ScTe5 [P-1], (100) surface | r²SCAN | surface energy per unit area: 0.0 J/m2
NiAs-type SnIr | r²SCAN | width of the spectral range with hyperbolic behavior: 0.00 eV | C* (CIE L*C*h): 5 | CIE 1976 lightness (L*): 79 | a*: 2 | CIELAB yellow-blue coordinate b*: 5 | smallest principal value of ħω_p: 5.25 eV
MoYN<sub>3</sub> [C2/c] | G₀W₀@r²SCAN | onset of fast impact ionization (II) by conduction electrons in one-shot GW: 6.1 eV | calculated G0W0 quasiparticle gap used in the ionisation rate calculation: 3.13 eV | fast impact ionisation onset E<sub>onset</sub> for holes (G₀W₀): 4.6 eV | G0W0 electron lifetime at 15 eV above the CBM: 0.61 fs
CuPtSbS3 [P212121], (001) surface | r²SCAN | ionisation energy: 5.2 eV
Mn<sub>2</sub>Lu<sub>2</sub>O<sub>7</sub> [Fd-3m] | r²SCAN | E<sub>form</sub>: -2.9 eV atom⁻¹
MnAlSiO5 [Pnnm] | r²SCAN+U | shear modulus G: 75 GPa | Young's modulus E: 191 GPa
Cd<sub>2</sub>Na<sub>3</sub>Cl<sub>7</sub> (110) [Cmc2<sub>1</sub>] | r²SCAN (remark: perhaps lowered by a distortion) | surface energy per unit area: 0.3 J/m2
Al<sub>4</sub>Mn (231) [I4/m] | r²SCAN | surface energy per unit area: 1.1 J/m2